yttrium scandium vanadium oxide YScV2O8 in I-4, #82, (001)-plane biaxial strain: -0.75%
functional: MS-PBEl
strain energy per atom: 1.374 meV per atom
mean in-plane normal stress in the tension-positive convention: -2.170 GPa

magnesium cyanamide (MgCN2) in R-3m, #166, +1% strain applied along the [0001] axis
functional: DFT-PBEsol
strain energy per atom: 1.085 meV per atom
stress along the uniaxial loading direction (positive for tension): 3.444 GPa

Al4N3P in P-43m, +1.5% biaxial strain in the (001) plane
functional: DFT (LDA)
strain energy per atom: 3.562 meV per atom
mean in-plane normal stress in the tension-positive convention: 3.165 GPa

cesium potassium sodium antimonide CsKNaSb in P-3m1, #164, -1.5% strain applied along the [11-20] axis
functional: DFT-r2SCAN
strain energy per atom: 0.739 meV per atom
stress along the uniaxial loading direction (positive for tension): -0.382 GPa

SrTa2S5O in Cm, #8, +2% strain applied along the [001] axis
functional: SevenNet-l3i5 (machine-learned potential)
strain energy per atom: 0.902 meV per atom
stress along the uniaxial loading direction (positive for tension): 0.637 GPa

ZnSe in Fm-3m, +3% biaxial strain in the (001) plane, other dimensions held
functional: PET-OMat-S (machine-learned potential)
strain energy per atom: 16.34 meV per atom
mean in-plane normal stress in the tension-positive convention: 3.729 GPa

silicon-III, (111)-plane biaxial strain: -1%
functional: vdW-DF2
strain energy per atom: 2.139 meV per atom
mean in-plane normal stress in the tension-positive convention: -1.728 GPa

titanium indium nitride Ti3InN in Pm-3m, #221, +4.5% [001] uniaxial strain, lateral dimensions fixed
functional: SG4
strain energy per atom: 12.60 meV per atom
stress along the uniaxial loading direction (positive for tension): 6.930 GPa

ordered Ba0.75Sr0.25O in Pm-3m, #221, +1.5% [110]/[001] shear strain
functional: optB88-vdW
strain energy per atom: 0.576 meV per atom
shear stress component: 0.598 GPa

ordered Mg0.25Hg0.75S in P3m1, #156, +2.25% [1-100]/[0001] shear strain
functional: r2SCAN+D3(BJ)
strain energy per atom: 0.499 meV per atom
shear stress component: 0.287 GPa

GaBAs2 in R3m, +0.5% biaxial strain in the (10-10) plane
functional: mBEEF
strain energy per atom: 0.766 meV per atom
mean in-plane normal stress in the tension-positive convention: 1.228 GPa

BiSbSeTe2 in P2/m, -1.5% uniaxial strain along [010]
functional: rVV10
strain energy per atom: 1.241 meV per atom
stress along the uniaxial loading direction (positive for tension): -0.795 GPa

SrPtTeO6 in P312, #149, (0001)-plane biaxial strain: -1.5%
functional: r2SCAN+D3(BJ)
strain energy per atom: 5.586 meV per atom
mean in-plane normal stress in the tension-positive convention: -4.263 GPa

BeZn4SeTe4 in Imm2, #44, (001)-plane biaxial strain: -1.5%
functional: PET-OMAD-S+D3(BJ) (machine-learned potential)
strain energy per atom: 2.662 meV per atom
mean in-plane normal stress in the tension-positive convention: -1.163 GPa

Cs2Al2P2S in C2/m, -1% biaxial strain in the (001) plane
functional: PET-OMat-S (machine-learned potential)
strain energy per atom: 1.328 meV per atom
mean in-plane normal stress in the tension-positive convention: -0.723 GPa

D022 niobium trialuminide in I4/mmm, #139, -1.5% strain applied along the [100] axis
functional: PET-OMat-S (machine-learned potential)
strain energy per atom: 1.934 meV per atom
stress along the uniaxial loading direction (positive for tension): -2.564 GPa

SnGeSeTe in P21/m, +2% uniaxial strain along [010], other dimensions held
functional: r2SCAN+rVV10
strain energy per atom: 2.440 meV per atom
stress along the uniaxial loading direction (positive for tension): 1.363 GPa

rubidium cerium sulfide RbCeS2 in R-3m, #166, +1.2% strain applied along the [1-100] axis
functional: MACE-MPA-0 (machine-learned potential)
strain energy per atom: 0.726 meV per atom
stress along the uniaxial loading direction (positive for tension): 0.647 GPa

scandium gallium aluminum nitride ScGaAl2N4 in Pmm2, #25, (001)-plane biaxial strain: +1%
functional: mBEEF
strain energy per atom: 1.344 meV per atom
mean in-plane normal stress in the tension-positive convention: 2.103 GPa

InAlPAs in R3m, #160, (0001)-plane biaxial strain: -0.5%
functional: N12
strain energy per atom: 0.626 meV per atom
mean in-plane normal stress in the tension-positive convention: -0.800 GPa

Sn4SSeTe2 in R3m, #160, (11-20)-plane biaxial strain: +1.2%
functional: optB88-vdW
strain energy per atom: 1.606 meV per atom
mean in-plane normal stress in the tension-positive convention: 0.658 GPa

potassium strontium rhodium fluoride KSrRhF6 in P312, #149, (11-20)-plane biaxial strain: +1%
functional: DFT (LDA)
strain energy per atom: 0.569 meV per atom
mean in-plane normal stress in the tension-positive convention: 0.563 GPa

intermetallic WPt2 in Immm, #71, -1.5% strain applied along the [100] axis
functional: PET-OMAD-S (machine-learned potential)
strain energy per atom: 3.906 meV per atom
stress along the uniaxial loading direction (positive for tension): -5.854 GPa

Al2Se5 in C2/m, -1% uniaxial strain along [010]
functional: DFT (LDA)
strain energy per atom: 0.712 meV per atom
stress along the uniaxial loading direction (positive for tension): -0.969 GPa

B3P2Sb in P3m1, #156, (0001)-plane biaxial strain: -0.75%
functional: DFT-r2SCAN
strain energy per atom: 1.872 meV per atom
mean in-plane normal stress in the tension-positive convention: -2.817 GPa

B3PAsSb in P3m1, -1.5% biaxial strain in the (0001) plane
functional: MS-B86bl
strain energy per atom: 7.208 meV per atom
mean in-plane normal stress in the tension-positive convention: -5.331 GPa

rhodium gallium sulfide RhGaS in Pmn21, #31, -1% strain applied along the [010] axis
functional: DFT-PBEsol
strain energy per atom: 0.890 meV per atom
stress along the uniaxial loading direction (positive for tension): -1.810 GPa

SrBeSbH in P3m1, #156, +1.5% strain applied along the [0001] axis
functional: r2SCAN+rVV10
strain energy per atom: 0.972 meV per atom
stress along the uniaxial loading direction (positive for tension): 1.143 GPa

intermetallic Hf2Pd3Ag in P4mm, #99, +0.5% strain applied along the [001] axis
functional: PET-OMat-S (machine-learned potential)
strain energy per atom: 0.231 meV per atom
stress along the uniaxial loading direction (positive for tension): 0.816 GPa

Mo2ReSSe5 in Cm, -2.4% biaxial strain in the (001) plane, other dimensions held
functional: r2SCAN+D3(BJ)
remark: doubtful: two programs disagree under rVV10
strain energy per atom: 12.78 meV per atom

SrZnOTe in P63mc, #186, (10-10)-plane biaxial strain: +0.75%
functional: MACE-MPA-0 (machine-learned potential)
strain energy per atom: 0.622 meV per atom
mean in-plane normal stress in the tension-positive convention: 0.548 GPa

MgZnO2 in Cmmm, +1% biaxial strain in the (001) plane, other dimensions held
functional: rigid-ion Morse (force field)
strain energy per atom: 1.733 meV per atom
mean in-plane normal stress in the tension-positive convention: 2.210 GPa